DFT results

Within v2-sregTM, PtPd3Zr4Ge4 [Pm, no. 6] is found to have a calculated energy gap of 0.0 eV.
BiY4La4Sb3 [I4mm, no. 107] was studied in r2SCAN meta-GGA, where its bulk modulus B equals 59 GPa.
A hafnium dopant on an yttrium site (Hf_Y) in GaYF6 [Fm-3m, no. 225] (site fraction 1/8) was studied in HSE06 hybrid DFT (remark: doubtful: the cell isn't fully relaxed), where its calculated maximum gap around the Fermi energy equals 8.641 eV and its calculated HOMO-LUMO gap equals 0.000 eV.
Mn2Fe2Co [Cm] was studied in DFT (PBEsol), where its mean atomic volume equals 10 Å³/atom.
Cd4Mg2Se3S2Te [Cm, no. 8] was studied in HSE06 hybrid DFT, where its formation energy referenced to the Cm phases of Mg2Cd4Se5Te and Mg2Cd4S5Te equals -0.935 meV per atom.
Within PET-MAD-S 1.6 (machine-learned potential), Mo2WTa [P4/mmm, no. 123] is found to have an elastic tensor component C44 of 93.14 GPa, a VRH Poisson's ratio of 0.287, a polycrystalline longitudinal sound velocity of 4.819 km s⁻¹, a polycrystalline transverse sound velocity of 2.635 km s⁻¹ and a Debye temperature derived from elastic moduli of 345.0 K.
Within DFT-LDA, the (110) surface of BaYAg2 [P4/mmm] (5.3 Å film) is found to have a mean density of states in a window of roughly ±0.2 eV centred on E_F of 1.029 states/eV per atom.
VNbTi2O8 [Imm2, no. 44] was studied in DFT (PBEsol), where its mean atomic volume equals 11 Å³/atom.
Pt substituting for Si (next to 4 Si and 4 Zr) in ZrSi2 [C2/c] (1 in 20) was studied in DFT (PBEsol), where its mean density of states in a window of roughly ±0.4 eV centred on E_F equals 0.268 states/eV per atom.
Within r2SCAN meta-GGA, a neutral gallium-on-silicon antisite defect (Ga_Si) in Ga2Ta5Si [Fmmm, no. 69] (calculated in a cell of 32 atoms) is found to have an average outward displacement of the defect's nearest neighbors of 0.028 Å and a maximum atomic displacement in the host lattice of 0.039 Å.
Within HSE06 hybrid DFT, the (110) surface of Y4TaN5 [I4] (10.5 Å film) is found to have a work function of 2.5 eV.
Within HSE06 hybrid DFT, Pt2RhB [Pmmn, no. 59] is found to have a mean density of states in a window of roughly ±0.4 eV centred on E_F of 0.477 states/eV per atom.
Ru5Cr [P-62m, no. 189] was studied in r2SCAN meta-GGA, where its unit-cell parameter a equals 4.657 Å, its c equals 4.225 Å, its mass per unit volume equals 11.66 g/cm^3, its average nearest-neighbor distance equals 2.614 Å and its Ru–neighbour distance averaged over the 12 closest atoms equals 2.656 Å.
Within AM05, a platinum dopant on a germanium site (Pt_Ge) in kesterite ZnCu2GeS4 [I-4, no. 82] (site fraction 1/4) (remark: doubtful: it includes the strain energy of another functional's geometry) is found to have a substitution energy of 1.7 eV.
A neutral missing chromium atom (v_Cr) in RhFeCr2N [P4/mmm, no. 123] (pure-element reservoirs, 30-atom supercell) was studied in PET-OMat-S (machine-learned potential), where its E_f equals 1.2 eV.
Within HSE06 hybrid DFT, the (001) surface of Pt3Sn4 [C2/m] (5.4 Å film) (remark: doubtful: it includes the strain energy of another functional's geometry) is found to have a surface energy per unit area of 0.8 J/m2.
Within rVV10, TiZr2Se6 [P-31m, no. 162] is found to have a mean density of states in a window of roughly ±0.2 eV centred on E_F of 0.149 states/eV per atom, a Voigt–Reuss–Hill shear modulus of 22.16 GPa, a Young's modulus E in the Hill approximation of 55.19 GPa, an elastic tensor component C11 of 104.8 GPa, an elastic tensor component C12 of 25.36 GPa and an elastic tensor component C13 of 13.12 GPa.
Rb2GeAs2 [Ibam] was studied in ωB97X, where its calculated maximum gap around the Fermi energy equals 5.502 eV and its calculated HOMO-LUMO gap equals 5.502 eV.
In2La2Tl3RbO8 [C2/m, no. 12] was studied in MACE-MPA-0 (machine-learned potential), where its Debye temperature derived from elastic moduli equals 242.1 K.
Within r2SCAN meta-GGA, a neutral N vacancy (site 6 of 6) in HfGeSiN4 [Cm] (28-atom cell) is found to have an average outward displacement of the defect's nearest neighbors of -0.035 Å and a maximum atomic displacement in the host lattice of 1.030 Å.
Within HSE12s, a Pd5PtGeSi2(010) slab [Amm2, no. 38] (film thickness 11.2 Å) is found to have a calculated energy gap of 0.0 eV.
a Cu4Pt3(11-20) slab [R3m, no. 160] (film thickness 6.7 Å) was studied in DFT (PBEsol), where its work function equals 4.8 eV.
Co3MoSi4 [R3, no. 146] was studied in r2SCAN meta-GGA, where its unit-cell parameter a equals 6.376 Å and its c equals 8.015 Å.
Within r2SCAN meta-GGA, a (100) thin film of PtTe5 (film thickness ~10 Å) is found to have a mean density of states in a window of roughly ±0.2 eV centred on E_F of 0.582 states/eV per atom.